α-cristobalite SiO2(101) at a hydroxyl coverage of 4.9 nm⁻² (one OH per silanol Si), reaction O-Pd(acac)* + HCOOH → O-Pd(O2CH)* + Hacac (co-reactant's ligand exchange; following O-H* + Pd(acac)2 → O-Pd(acac)* + Hacac; the grafted Pd is bonded to one O and one OH of the surface), 1.63 nm² cell by r²SCAN+rVV10 → H-O distance at the transition state (a bond that the reaction forms) 1.12 Å, Pd-O distance at the transition state (a bond that the reaction forms) 2.02 Å, O-H distance at the transition state (a bond that the reaction breaks) 1.29 Å, Pd-O distance at the transition state (a bond that the reaction breaks, shorter of two) 2.02 Å, Pd-O distance at the transition state (a bond that the reaction breaks, longer of two) 2.57 Å
amorphous oxide with a metal composition of In:Ga:Zn = 4:1:1, Ga atom (bonded to 4 O; 3.60 Å from the defect) at an O vacancy holding one H (charge +1; as H on metal; the missing O was bonded to 2 In, 1 Ga and 1 Zn; nearest metals Ga at 1.6 Å, Zn at 2.1 Å, In at 2.4 Å, In at 2.5 Å and Ga at 3.2 Å) by HSE06 on r²SCAN geometries (remark: such values missed their lab check; a learned potential made the glass; the sign means little, as η is near 1) → quadrupole coupling C_Q of ⁷¹Ga -9.3 MHz
hydroxylated wz-ZnO(0001) (5.6 μ-OH nm⁻²), N atom (in C7H19N2Sn; bonded to 2 C and Sn, and to Zn of the surface; one of 2 alike) of the adsorbed product of the step O-H* + Sn(iPr)(NMe2)3 → O-Sn(iPr)(NMe2)2* + HNMe2, coverage 0.92 per nm² by PBEsol ΔSCF on r²SCAN+rVV10 geometries (remark: its lab check passed, but had no case like this; the slab has an unscreened polarization field; the slab's own field lowers the top's lines by roughly 0.2 eV against the substrate's; the product may have lower forms) → core-level N 1s binding energy (from the vacuum level of the adsorbate-free surface, calibrated to one measured line) 401.59 eV
baddeleyite-type HfO2, lutetium-tantalum pair (Lu_Hf–Ta_Hf), charge -1, spin 1/2, about C1 symmetry, nucleus: Ta with 7 O at 2.00 to 2.24 Å, part of the defect and with the most spin by PBEsol on HSE06 geometries → net spin on the atom (in its Voronoi cell) 0.549 electrons
Al1 N1, gallium-hydrogen pair (Ga_Al–H_i), charge 0, spin 1/2, about Cs symmetry, nucleus: N with 4 Al at 1.88 to 1.90 Å, 2.32 Å from the atom with the most spin by PBEsol on HSE06 geometries (remark: this charge is never the stable one) → isotropic ¹⁴N hyperfine coupling a 7.30 MHz, axial ¹⁴N hyperfine coupling b (A∥ = a + 2b) 3.05 MHz, quadrupole coupling eQVzz/h of ¹⁴N -0.05 MHz, net spin on the atom (in its Voronoi cell) 0.058 electrons
Cl-terminated Si0.5Ge0.5(100)-(2×1) (one Cl per dimer atom), surface Cl atom (bonded to Hf of the adsorbate; level with the adsorbate-free surface's top heavy atom) beside reacted Hf(NMe2)4 (turned into C8H24ClHfN4 (with Cl from the slab, on Si)), coverage 0.82 per nm² by r²SCAN ΔSCF on r²SCAN+rVV10 geometries (remark: its lab check passed, but had no case like this; one random arrangement of the alloy; other products may be lower) → core-level Cl 2p3/2 binding energy (from the vacuum level of the adsorbate-free surface, calibrated to one measured line) 203.45 eV
lithium and silicon co-doped GaN, rocksalt phase, at 12.5% and 25% of the cation sites, respectively, stress-free, one quasi-random Ga30Si12Li6N48 cell by r²SCAN+rVV10 → volume per cation site 17.88 Å³
rutile SnO2 (No. 136), tantalum-vacancy pair (Ta_Sn–V_Sn), charge -2, spin 1/2, about C1 symmetry, nucleus: Sn with 6 O at 1.97 to 2.10 Å, 5.07 Å from the atom with the most spin by DD-PBE0 on HSE06 geometries (remark: the isotropic part lacks core polarization) → isotropic ¹¹⁹Sn hyperfine coupling a 13.5 MHz, axial ¹¹⁹Sn hyperfine coupling b (A∥ = a + 2b) -0.96 MHz
clean Cu(111) surface, surface Cu atom (bonded to 9 Cu, and to W of the adsorbate; 0.1 Å below the adsorbate-free surface's top heavy atom) beside reacted WO2Cl2 (split into ClO2W (on Cu) and Cl (on Cu)), coverage 1.14 per nm² by PBEsol ΔSCF on r²SCAN+rVV10 geometries (remark: its lab check passed, but had no case like this; other products may be lower) → core-level Cu 2p3/2 binding energy (from the Fermi level, calibrated to one measured line) 933.09 eV, core-level Cu 2p3/2 binding-energy shift (relative to the substrate's own line) 0.28 eV
Ni(acac)2 adsorbed on Ni/Si-terminated NiSi(111) precovered with 2.6 H per nm², 1.54 nm² cell, acac: acetylacetonate by rev-vdW-DF2 → shortest bond from adsorbate Ni to surface Ni 2.46 Å
initially bare Au(100), after adsorbing 11.9 H per nm², 1.34 nm² cell by r²SCAN+rVV10 (remark: from a provisional projection) → mean H-Au ICOHP (added H bonded to 2 Au) -2.04 eV, mean H-Au bond order ICOBI (added H bonded to 2 Au) 0.29
clean Ge(111)-(2×2) adatom reconstruction, reaction SnH4(g) → SnH3* + H* (dissociative adsorption; SnH3 goes to the Ge rest atom and H to the Ge adatom) at an adatom and the nearest rest atom (bare Ge and bare Ge), 1.66 nm² cell by transition-state theory on RPBE//r²SCAN+rVV10 (remark: r2SCAN+rVV10 missed its lab check on barriers; a barrierless path may exist; a lower path may exist) → log10 of the rate of crossing the barrier in s⁻¹ (from the gas at 1 Torr, per free site, 300 °C) -4.8, log10 of the rate of crossing the barrier in s⁻¹ (from the gas at 1 Torr, per free site, 400 °C) -3.8, log10 of the rate of crossing the barrier in s⁻¹ (from the gas at 1 Torr, per free site, 500 °C) -3.0
isolated slab with 6 metal-atom layers built from bulk antipolar Pbca Hf0.5Zr0.5O2 in the (001) orientation, indexed on a 10.0 × 5.2 × 5.1 Å cell, Hf and Zr in alternate planes, with 2 × (O replaced by NH) on each face per 53 Å² cell by one-shot HSE06 on r²SCAN+rVV10 orbitals and geometries (remark: this method missed its lab check; sensitive to the arrangement of H; the k-mesh can miss a band edge) → ionisation energy (from the bulk band edge, mean of both faces) 7.90 eV
amorphous oxide with a metal composition of In:Ga:Zn = 2:1:2, Zn atom (neighbours O at 1.89, 1.92, 2.01 and 2.05 Å; nearest metal In at 2.87 Å), defect-free, quenched sample 6 by r²SCAN ΔSCF (remark: not checked against measurements; a learned potential made the glass) → core-level Zn 2p binding-energy shift (relative to its element's mean in the defect-free film) -0.01 eV
amorphous indium zinc oxide with an atomic In:Zn ratio of 5:1, O atom (neighbours In at 2.10 Å (which has 6 O), In at 2.11 Å (5 O), In at 2.14 Å (6 O); 2.56 Å from the defect) at an O vacancy holding two H (charge 0; as two H on metals; the missing O was bonded to 3 In; nearest metals In at 2.0 Å, In at 2.3 Å, In at 2.5 Å, Zn at 2.9 Å and In at 3.4 Å) by r²SCAN (remark: not checked against measurements; a learned potential made the glass; with the core hole its sign may differ) → initial-state O 1s binding-energy shift (relative to its element's mean in the defect-free film) -0.81 eV, initial-state O 1s binding-energy shift (relative to the same atom without the defect) -0.91 eV
amorphous oxide with a metal composition of In:Ga:Zn = 1:3:2, hydroxyl's O at interstitial H (charge -1; with two electrons trapped on metals) by LAK ΔSCF on r²SCAN geometries (remark: a learned potential made the glass; some sites may ionize in a larger cell; some sites include a lasting rearrangement of the glass; most sites are probably less stable than at charge +1) → scatter (1σ) of the core-level O 1s binding-energy shift (over 33 sites) 0.49 eV
As1 Ga1, substitutional gold on the gallium site (Au_Ga), neutral, 2 unpaired electrons by r²SCAN (remark: rough, as its electronic state depends on the k-points; sensitive to a small gap between the defect's levels) → on-site force constant of Au (softest direction) 5.6 eV/Å², on-site force constant of Au (intermediate direction) 5.6 eV/Å², on-site force constant of Au (stiffest direction) 8.1 eV/Å²
elementary step cyclo[CH2CH2CH2CHCH]* → cyclo[CH2CH2CHCHCH]* + H* on C54-type TiSi2(131) with mixed Si/Ti termination (lattice setting a < b < c) by RPBE//rev-vdW-DF2 (remark: not checked against measurements) → reaction energy (each species adsorbed separately) 0.51 eV
Rh (Fm-3m), randomly placed S atoms on Rh sites, 2.9 per 100 lattice sites by PBEsol (remark: not fully relaxed) → shortest distance from S to the nearest S 3.16 Å, shortest distance from S to the nearest Rh 2.25 Å, shortest distance from Rh to the nearest Rh 2.60 Å
4H-SiC (No. 186), substitutional vanadium on the silicon site, in its lowest form at each charge by HSE06 (remark: not checked against measurements) → lowest principal value of the elastic dipole (positive if it expands the crystal) (charge 0) 3.3 eV, middle principal value of the elastic dipole (positive if it expands the crystal) (charge 0) 5.3 eV, highest principal value of the elastic dipole (positive if it expands the crystal) (charge 0) 7.6 eV
amorphous indium gallium oxide with an atomic In:Ga ratio of 1:5, O atom (neighbours Ga at 1.80 Å (which has 4 O), Ga at 1.80 Å (4 O); 2.68 Å from the defect) at an O vacancy with one H 3.2 Å away (charge -1; as H on metal; the missing O was bonded to 3 Ga; the metals nearest to the vacant site are Ga at 1.6 Å, In at 1.8 Å, Ga at 2.1 Å, Ga at 3.1 Å and Ga at 3.4 Å) by LAK ΔSCF on r²SCAN geometries (remark: not checked against measurements; a learned potential made the glass; metals trap two of the electrons, and in HSE06 such forms are almost never as stable as charge +1; without the cell's charged background, about 0.2 eV higher per unit of positive charge) → core-level O 1s binding-energy shift (relative to its element's mean in the defect-free film) -0.88 eV
reaction Ni(iPr-dad)2* → Ni(CH3CH(CH3)NCHCHNC(CH3)CH3)(iPr-dad)* + H* on Al/Ni-terminated NiAl(110) precovered with 7.3 CH3 per nm², 1.64 nm² cell, iPr-dad: 1,4-diisopropyl-1,4-diazabutadiene by RPBE//rev-vdW-DF2 (remark: the barrier may be too high, as the path starts above the reactants' lowest state; the reactant is unbound in this method, so this means little) → activation barrier from the adsorbed reactant 2.51 eV
Cd1 Te1, vacancy-hydrogen pair (V_Te–H_i), charge -1, C2v symmetry, local vibrational mode: the highest of 3, an asymmetric Cd-H-Cd stretch by RPBE at r²SCAN's lattice (remark: the cell may be too small; rough, as the stretch pulls hard on its neighbours) → harmonic wavenumber (64-site cell, one k-point) 1252 cm-1
F-adsorbed Si(111) (θ = 15.6 F/nm², clean starting surface: 2×2 with adatoms and rest atoms), 1.53 nm² cell by HSE06//r²SCAN+rVV10 (remark: a rebuilt layer, which a real surface needn't reach; r2SCAN+rVV10 missed its lab check on level shifts) → shift of the vacuum level from the unmodified surface (against the potential deep in the slab) 1.39 eV